Task: estimate the r2SCAN meta-GGA result for Ir1 Nb7 (space group No. 139).
Answer: volume 17.4 Å³ per atom

Q: What does PET-OMat-S (machine-learned potential) give for Nb3VP4 (space group P3m1) (remark: doubtful: it relaxed to a cell whose proportions differ from the given one's by over 8%)?
A: The volume is 15.9 Å³ per atom.

Task: estimate the r2SCAN50 result for In4NPAs2 (space group I-4).
Answer: volume 23.0 Å³ per atom

Task: estimate the HSE06 hybrid DFT result for Al7 As3 P2 Sb2 (space group No. 160).
Answer: volume 23.9 Å³ per atom

Q: What does r2SCAN+D3(BJ)-ATM give for Li2 Mg1 Rb2 Se4 Zn1 (space group No. 21)?
A: The volume is 24.7 Å³ per atom.

Task: estimate the PBEsol+D3(BJ) result for As1 Cu1 Ga2 S2 (space group No. 119) (uniaxial strain ε = +2% along [100]).
Answer: volume 19.6 Å³ per atom

Q: What does HSE06 hybrid DFT give for Ag4 Hf1 Mg1 (space group No. 65) (at 1.5 gigapascals)?
A: The volume is 18.0 Å³ per atom.

Task: estimate the WC result for In4 P3 Sb1 (space group No. 38).
Answer: volume 27.4 Å³ per atom

Task: estimate the r2SCAN meta-GGA result for Ge1 Hf1 (space group No. 63).
Answer: volume 18.1 Å³ per atom

Task: estimate the HSE06 hybrid DFT result for Al1 Ti5 (space group No. 187) (at 10 gigapascals).
Answer: volume 15.9 Å³ per atom

Q: What does r2SCAN+rVV10+SOC give for Al3 Rh2 Ru1 (space group No. 123)?
A: The volume is 13.1 Å³ per atom.

Q: What does r2SCAN+SOC give for C2 Ga1 V4 Zn1 (space group No. 187)?
A: The volume is 11.8 Å³ per atom.

Q: What does r2SCAN meta-GGA give for Cr1 Rh4 (space group No. 87) (uniaxial strain ε = +0.5% along [100])?
A: The volume is 13.7 Å³ per atom.

Q: What does PET-OMAD-S (machine-learned potential) give for O4 Si1 Ti1 (space group No. 141)?
A: The volume is 9.7 Å³ per atom.

Q: What does HSE06 hybrid DFT give for Rh1 Ta2 V1 (space group No. 123)?
A: The volume is 15.6 Å³ per atom.

Q: What does HISS give for Ti3Mo2 (space group R-3m) (+2% biaxial strain in the (0001) plane)?
A: The volume is 16.6 Å³ per atom.